DFT results

We ran HSE on ZnHfN2(100) in I4_1/amd, #141 (ZnHfN2 termination above ZnHfN2, from the bulk band edges) and found that its electron affinity (EA) is 2.40 eV.

We ran r²SCAN on LaY3O6(001) in C2, #5 (YO2 termination above YO, from the bulk band edges) and found that its electron affinity (EA) is 0.79 eV.

We ran r²SCAN on La3NbO7(011) in C222_1, #20 (O termination above O and O, from the bulk band edges) and found that its electron affinity (EA) is 2.50 eV.

We ran HSE on the (001) surface of PdGeSeS2 in C2/m (ending in S over Ge, from the bulk band edges) and found that its electron affinity (EA) is 4.52 eV.

We ran HSE on the (10-11) surface of Y3ScO6 in R-3 (ending in half a plane of Y over O and O, from the bulk band edges) and found that its electron affinity (EA) is -0.10 eV.

When MgAl2SiN4(101) in I-42m, #121 (a half layer of Mg termination above N, from the bulk band edges) is calculated with r²SCAN, the electron affinity (EA) is 1.88 eV.

When AgPdRhO4(110) in Imma, #74 (Ag termination above 2 O, from the bulk band edges) is calculated with HSE, the electron affinity (EA) is 4.04 eV.

We ran r²SCAN on VRhAs(210) in Pnma, #62 (As termination above V, from the bulk band edges) and found that its electron affinity (EA) is 4.36 eV.

When the (011) surface of OsBr4 in Pbca (ending in Br over Br, OsBr3 and OsBr3, from the bulk band edges) is calculated with r2SCAN+rVV10, the electron affinity (EA) is 5.96 eV.

When perovskite TlCrO3(100) (2 O termination above TlO, from the bulk band edges) is calculated with HSE, the electron affinity (EA) is 5.24 eV.

We ran r²SCAN on La3FeO7(001) in Cmcm, #63 (a half layer of LaFe termination above 2 O, from the bulk band edges) and found that its electron affinity (EA) is 5.52 eV.

We ran r2SCAN+U on double perovskite CaFeTi2O6(100) (3 O termination above O, from the bulk band edges) and found that its electron affinity (EA) is 4.21 eV.

When LiGaSiO4(210) in Pna2_1, #33 (O termination above GaO, from the bulk band edges) is calculated with r²SCAN, the electron affinity (EA) is 2.55 eV.

We ran r2SCAN+rVV10 on the (2-10) surface of C18H16CdN14O2 in P-1 (ending in H over H3N, from the bulk band edges) and found that its electron affinity (EA) is 2.78 eV.

When Nowotny–Juza LiZnN(311) (a half layer of Li termination above N, from the bulk band edges) is calculated with r²SCAN, the electron affinity (EA) is 2.14 eV.

We ran r²SCAN on the (001) surface of MnTiVSe2S2 in Cm (ending in Se over V, from the bulk band edges) and found that its electron affinity (EA) is 5.12 eV.